{"formula": "V5Te4", "sg": "I4/m", "case": "+2.25% shear strain between [001] and [110]", "xc": "PET-OMat-S (machine-learned potential)", "strain energy per atom [meV per atom]": -4.053, "shear stress [GPa]": 0.769}
{"formula": "AgCdGaSeTe2", "sg": "Cc", "case": "(100) biaxial strain, ε = -1.5%", "xc": "DFT (PBEsol)", "strain energy per atom [meV per atom]": 3.602, "average in-plane normal stress (+ tensile, − compressive) [GPa]": -1.273}
{"formula": "Ba3O7Ti2", "sg": "Imm2", "case": "(010) biaxial strain, ε = -2%", "xc": "DFT (PBEsol)", "strain energy per atom [meV per atom]": 9.187, "average in-plane normal stress (+ tensile, − compressive) [GPa]": -5.541}
{"formula": "HfO6Sr2Ti", "sg": "I4/m", "case": "under +3% shear between [001] and [110]", "xc": "MACE-MPA-0 (machine-learned potential)", "strain energy per atom [meV per atom]": 2.622, "shear stress [GPa]": 2.615}
{"formula": "C4Cl3CoO4Si", "sg": "R3", "case": "uniaxial [11-20] strain of +1.5%", "xc": "CHGNet 0.3.0+D3(BJ) (machine-learned potential)", "strain energy per atom [meV per atom]": -0.036, "applied uniaxial stress (σ > 0 for tension) [GPa]": 0.051}
{"formula": "O2Te", "sg": "C2/c", "case": "under +1.5% shear between [100] and [010]", "xc": "PET-MAD-S 1.6+D3(BJ) (machine-learned potential)", "strain energy per atom [meV per atom]": 0.158, "shear stress [GPa]": 0.231}
{"formula": "Rh3Zn", "sg": "Imm2", "case": "(100) biaxial strain, ε = +1.5%", "xc": "PET-MAD-S 1.6 (machine-learned potential)", "strain energy per atom [meV per atom]": 7.474, "average in-plane normal stress (+ tensile, − compressive) [GPa]": 5.738}
{"formula": "Ag", "sg": "Fm-3m", "case": "-0.75% biaxial strain in the (111) plane", "xc": "EAM (force field)", "strain energy per atom [meV per atom]": 1.233, "average in-plane normal stress (+ tensile, − compressive) [GPa]": -1.570}
{"formula": "Al5CuRh4", "sg": "P4/mmm", "case": "(001) biaxial strain, ε = +1.2%", "xc": "PET-OMat-S (machine-learned potential)", "strain energy per atom [meV per atom]": 2.459, "average in-plane normal stress (+ tensile, − compressive) [GPa]": 2.358}
{"formula": "AlCo2Ta2", "sg": "P4/mbm", "case": "(001) biaxial strain, ε = +1.5%", "xc": "r2SCAN meta-GGA", "remark": "doubtful", "strain energy per atom [meV per atom]": 5.152}
{"formula": "UMn2Ge2", "sg": "I4/mmm", "case": "+3.6% biaxial strain in the (001) plane, other dimensions held", "xc": "MACE-MPA-0 (machine-learned potential)", "strain energy per atom [meV per atom]": 32.94, "average in-plane normal stress (+ tensile, − compressive) [GPa]": 7.961}
{"formula": "Ca2PdAu3In2", "sg": "P3m1", "case": "+1% biaxial strain in the (0001) plane", "xc": "MACE-MPA-0 (machine-learned potential)", "strain energy per atom [meV per atom]": 1.685, "average in-plane normal stress (+ tensile, − compressive) [GPa]": 1.181}
{"formula": "Ba2O9SrTi3", "sg": "Amm2", "case": "(010) biaxial strain, ε = -1.5%", "xc": "rigid-ion Morse (force field)", "remark": "doubtful", "strain energy per atom [meV per atom]": 6.288, "average in-plane normal stress (+ tensile, − compressive) [GPa]": -5.488}
{"formula": "GaAlPAs", "sg": "Pmm2", "case": "-3% biaxial strain in the (001) plane, other dimensions held", "xc": "GFN1-xTB (tight binding)", "strain energy per atom [meV per atom]": 20.24, "average in-plane normal stress (+ tensile, − compressive) [GPa]": -5.254}
{"formula": "Cd2Mg6S5Te3", "sg": "P3m1", "case": "(0001)-plane biaxial strain: +1%, cell clamped out of plane", "xc": "SevenNet-0 (machine-learned potential)", "strain energy per atom [meV per atom]": 1.731, "average in-plane normal stress (+ tensile, − compressive) [GPa]": 0.977}
{"formula": "CoInPt6", "sg": "P4/mmm", "case": "(001) biaxial strain, ε = +0.5%", "xc": "MACE-MPA-0 (machine-learned potential)", "remark": "not the ground state", "strain energy per atom [meV per atom]": 0.500, "average in-plane normal stress (+ tensile, − compressive) [GPa]": 1.010}
{"formula": "W18O49", "sg": "P2/m", "case": "+1.5% biaxial strain in the (001) plane", "xc": "PET-MAD-S 1.6 (machine-learned potential)", "strain energy per atom [meV per atom]": 7.606, "average in-plane normal stress (+ tensile, − compressive) [GPa]": 6.064}
{"formula": "Sr3AsClBr2", "sg": "P4/mmm", "case": "-1% biaxial strain in the (001) plane", "xc": "MACE-MPA-0 (machine-learned potential)", "strain energy per atom [meV per atom]": 1.896, "average in-plane normal stress (+ tensile, − compressive) [GPa]": -0.897}
{"formula": "AlIn4N5", "sg": "Cm", "case": "(001) biaxial strain, ε = -0.5%", "xc": "GFN1-xTB (tight binding)", "strain energy per atom [meV per atom]": 0.302, "average in-plane normal stress (+ tensile, − compressive) [GPa]": -0.601}
{"formula": "α-Mg2O7V2", "case": "uniaxial [010] strain of -3%", "xc": "DFT-LDA", "strain energy per atom [meV per atom]": 4.814, "applied uniaxial stress (σ > 0 for tension) [GPa]": -4.243}
{"formula": "Hg2S7Zn5", "sg": "I-4m2", "case": "(001) biaxial strain, ε = -1%", "xc": "Stillinger-Weber (force field)", "strain energy per atom [meV per atom]": 1.125, "average in-plane normal stress (+ tensile, − compressive) [GPa]": -0.819}
{"formula": "Pb3Se2SnTe2", "sg": "P4/mmm", "case": "uniaxial [110] strain of +0.75%", "xc": "BLYP", "strain energy per atom [meV per atom]": 0.557, "applied uniaxial stress (σ > 0 for tension) [GPa]": 0.661}
{"formula": "Mo2Ru3", "sg": "P3m1", "case": "+0.75% uniaxial strain along [0001]", "xc": "PET-OMAD-S (machine-learned potential)", "strain energy per atom [meV per atom]": 0.967, "applied uniaxial stress (σ > 0 for tension) [GPa]": 2.946}
{"formula": "Ru4Si3Ge", "sg": "R3", "case": "+2.4% uniaxial strain along [1-100]", "xc": "MACE-MPA-0 (machine-learned potential)", "strain energy per atom [meV per atom]": 6.336, "applied uniaxial stress (σ > 0 for tension) [GPa]": 5.985}